Calculated properties

r2SCAN+U+rVV10 gives triclinic Cl8 Mn1 Pb1 Sn2 in P-1 an electron mass (at 10° from [111]) of 0.93 m_e, an electron mass (at 2° from [01−1]) of 2.0 m_e and an electron mass (at 27° from [1−10]) of 3.4 m_e.

r2SCAN+rVV10 gives monoclinic Pd1 Te5 in P2/m an interband ε2 (0.5 eV) of 103, an interband ε2 (0.75 eV) of 101, an interband ε2 (1 eV) of 56, an interband ε2 (1.25 eV) of 38, an interband ε2 (1.5 eV) of 34 and an interband ε2 (2 eV) of 18.

HSE06 predicts that rhombohedral F6 Ir1 Sc1 in R-3 has a calculated least direct gap of 4.30 eV, a calculated band gap with spin-orbit coupling of 3.87 eV and a calculated least direct gap with spin-orbit coupling of 4.02 eV.

r2SCAN+U gives Li2NiSn(PO4)2 in P21/m a mean Bader basin volume (Li) of 3.5 Å³, a mean Bader basin volume (Ni) of 9.5 Å³, a mean Bader basin volume (Sn) of 21.8 Å³, a mean Bader basin volume (P) of 2.8 Å³ and a mean Bader basin volume (O) of 15.4 Å³.

r2SCAN gives tetragonal Au9 Zn4 in I4/m a states at Fermi level with spin-orbit coupling of 0.28 per eV per atom.

r2SCAN predicts that NiBiAs in P21/c has a permittivity at 633 nm (ε1) of 1.3 and a permittivity at 633 nm (ε2) of 33.

r2SCAN predicts that tetragonal Ba2 Ge3 In1 Pd4 in P-4m2 has an absorption of a small sphere in water (400 to 700 nm) of 32 μm²/μm³ and an absorption of a small sphere in water (700 to 1350 nm) of 5.3 μm²/μm³.

r2SCAN predicts that hexagonal Al1 C2 Ta2 Zr1 in P6$_{3}$/mmc has a bulk modulus of 209 GPa.

r2SCAN+rVV10 predicts that monoclinic C$_{10}$H$_{16}$O$_{4}$ in P2$_{1}$ has an electron density of states mass of 6.4 m_e, an effective density of conduction states at 300 K of 4.1e+20 per cm³, a distance to the next conduction band of 0.00 eV, a hole mass of 12 m_e, a hole density of states mass of 12 m_e and an effective density of valence states at 300 K of 1e+21 per cm³.

r2SCAN predicts that hexagonal Cu1 O1 Se1 Sr1 in P6$_{3}$mc has a unscreened plasma energy of free electrons of 2.66 eV, a least unscreened plasma energy over polarisations of 0.95 eV, a lowest plasmon of 2.25 eV, a width of clear window above plasmon of 1.80 eV, a plasmonic quality −ε1/ε2 at 633 nm of 0.06 and a sunlight absorbed by an opaque piece of 65 %.

r2SCAN+rVV10 gives triclinic C$_{14}$H$_{16}$N$_{8}$O$_{4}$Pt in P-1 a formation energy of -0.12 eV per atom.

r2SCAN+rVV10 gives VO2(IO3) in Cc a field gradient Vzz (V) of -6.72 ×10²¹ V/m², a field gradient's asymmetry (V) of 0.53, a quadrupole coupling size (V) of 8.45 MHz, a highest NQR line (V) of 1.76 MHz, a field gradient Vzz (I) of -58.9 ×10²¹ V/m² and a field gradient's asymmetry (I) of 0.38.

r2SCAN gives Y2CuSn6 in Cmmm an interband ε2 (3 eV) of 15 and an interband ε2 (5 eV) of 6.8.

r2SCAN+rVV10 gives monoclinic Li3 Pu1 Sc2 Te6 in C2/m a mean Bader basin volume (Li) of 4.2 Å³, a mean Bader basin volume (Sc) of 11.9 Å³, a mean Bader basin volume (Pu) of 22.5 Å³ and a mean Bader basin volume (Te) of 44.3 Å³.

r2SCAN predicts that tetragonal Mo1 Nb14 Pt1 in P4/mmm has an elastic constant (C11) of 301 GPa, an elastic constant (C12) of 137 GPa, an elastic constant (C13) of 137 GPa, an elastic constant (C33) of 296 GPa, an elastic constant (C44) of 49.6 GPa and an elastic constant (C66) of 43.1 GPa.

r2SCAN predicts that monoclinic Ag2 Ca1 Ge1 in Cm has an interband ε2 (0.5 eV) of 49, an interband ε2 (0.75 eV) of 44, an interband ε2 (1 eV) of 33, an interband ε2 (1.25 eV) of 24, an interband ε2 (1.5 eV) of 25 and an interband ε2 (2 eV) of 18.

r2SCAN predicts that monoclinic Cu3 Pd4 Sb2 in C2/m has a reflectance (450 nm) of 50 %, a reflectance (550 nm) of 51 %, a reflectance (633 nm) of 53 % and a reflectance (650 nm) of 55 %.

r2SCAN predicts that the 119Sn Mössbauer spectrum of BaPd4SnAs2 in P4/mmm has an isomer shift against CaSnO3 or SnO2 (Sn) of 1.73 mm/s, a quadrupole splitting (Sn) of -0.16 mm/s, a field gradient Vzz (Sn) of 1.96 ×10²¹ V/m² and a field gradient's asymmetry (Sn) of 0.00.

r2SCAN+rVV10 predicts that C5H4CaN2O5 in P21/c has a bulk modulus of 46 GPa.

r2SCAN gives orthorhombic Ga3 La4 Ni1 in Pmm2 a density of 6.46 g/cm³.

r2SCAN gives monoclinic Ga1 Ir2 in P2/m an elastic constant (C44) of 113 GPa, an elastic constant (C55) of 95.6 GPa, an elastic constant (C66) of 129 GPa, an elastic constant (C15) of -9.4 GPa, an elastic constant (C25) of 12.7 GPa and an elastic constant (C35) of -7.0 GPa.

r2SCAN gives tetragonal Ga1 Ru1 Ti1 in I4mm a mean interband ε2 from 800 to 2500 nm of 22.

r2SCAN+rVV10 shifted to the HSE06 gap gives monoclinic Br4 Eu1 Sr1 in P2/m a refractive index at 589 nm (perpendicular to the bc plane) of 1.73, a refractive index at 589 nm (along c) of 1.77 and a refractive index at 589 nm (along b) of 1.78.

r2SCAN gives orthorhombic F3 La1 in Pmmn an electrons per atom (filled shells, La 5d) of 0.9, a band centre from the valence band top (filled shells, La 5d) of -2.36 eV, an electrons per atom (filled shells, La 4f) of 0.2, a band centre from the valence band top (filled shells, La 4f) of -1.57 eV, an electrons per atom (filled shells, F 2p) of 5.5 and a band centre from the valence band top (filled shells, F 2p) of -1.49 eV.

r2SCAN gives orthorhombic Sb2 Zn1 Zr1 in Amm2 a mean interband ε2 from 800 to 2500 nm of 25.

r2SCAN+rVV10 predicts that orthorhombic Ag2 As1 Rb4 Sb1 in Amm2 has a nearest neighbours (Ag–As) of 2.54 Å, a nearest neighbours (Ag–Sb) of 2.69 Å, a nearest neighbours (Rb–Rb) of 3.52 Å and a nearest neighbours (Rb–As) of 3.60 Å.

r2SCAN+rVV10 gives CrIrTe in Cmcm an elastic constant (C11) of 174 GPa, an elastic constant (C12) of 20.3 GPa, an elastic constant (C13) of 32.2 GPa, an elastic constant (C22) of 44.0 GPa, an elastic constant (C23) of 20.5 GPa and an elastic constant (C33) of 200 GPa.

r2SCAN gives hexagonal Mn1 Ni5 in P-62m a bulk modulus of 194 GPa.

r2SCAN+rVV10 predicts that Bi3Te2Se in P-3m1 has a volume of 33.3 Å³ per atom.

r2SCAN gives orthorhombic Al1 Ni1 Zr1 in Pnma a field gradient Vzz (Zr) of 5.93 ×10²¹ V/m², a field gradient's asymmetry (Zr) of 0.41, a quadrupole coupling size (Zr) of 25.2 MHz, a highest NQR line (Zr) of 7.34 MHz, a field gradient Vzz (Ni) of 3.50 ×10²¹ V/m² and a field gradient's asymmetry (Ni) of 0.75.

r2SCAN predicts that Li2CdZnP2 in R3m has a r2SCAN gap without the coupling of 1.44 eV.

r2SCAN gives tetragonal Fe3 V2 in I4/mmm an interband ε2 (0.5 eV) of 42, an interband ε2 (0.75 eV) of 39, an interband ε2 (1 eV) of 38, an interband ε2 (1.25 eV) of 31, an interband ε2 (1.5 eV) of 24 and an interband ε2 (2 eV) of 19.